Q: What does r2SCAN give for perovskite SrHfS₃?
A: The average volume per atom is 23.2 Å³ per atom.

Task: estimate the r2SCAN+U result for a neutral O vacancy in NiTiTeO6 in P-31c.
Answer: change in total cell magnetization due to one vacancy 0.00 Bohr magnetons

Q: What does r2SCAN give for Ti₃N₂F₂ in R-3m?
A: The crystallographic density Dx is 4.60 g/cm³, the atomisation energy per atom is 6.07 eV per atom and the density of states at the Fermi energy is 0.425 per eV per atom.

Q: What does r2SCAN give for Lu₄ScN₅ in I4/m?
A: The average volume per atom is 13.0 Å³ per atom.

Q: What does r2SCAN give for MgInI₃ in Cmcm?
A: The crystallographic density Dx is 4.76 g/cm³, the formation energy with respect to competing phases is 29 meV per atom and the atomisation energy per atom is 2.50 eV per atom.

Q: What does band alignment in G0W0 (on r2SCAN's bands) give for the (11-20) face of KGaBr₄ in R3c?
A: The ionization energy (G0W0) is 9.33 eV and the electron affinity χ of the lowest-energy surface from G_0W_0 is 2.85 eV.

Q: What does r2SCAN+rVV10 give for the (01-15) face of In₃SbSe₃ in P3m1 (remark: may be polar)?
A: The surface energy is 0.68 J/m^2.

Q: What does the study of adsorption in HSE06 (starting from r2SCAN's structures) give for the (010) face of Sc₂SiSb in Cmcm?
A: The HSE06-calculated oxygen adsorption energy ΔE_O is 0.03 eV.

Task: estimate the r2SCAN+rVV10 result for the (21-30) face of ArXe₃₅ in P-6m2.
Answer: surface energy 0.07 J/m^2

Task: estimate the r2SCAN+U result for Cu5ZnGe5O14(CO4) in P1.
Answer: average volume per atom 16.2 Å³ per atom

Task: estimate the GW (G0W0@r2SCAN) result for LuIn₃O₆ in I2₁2₁2₁ (start: r²SCAN).
Answer: theoretical bandgap energy 3.46 eV

Task: estimate the PBEsol result for the (010) face of Hf₃Ir₂CuInSb₂ in Imm2.
Answer: ionisation energy 4.05 eV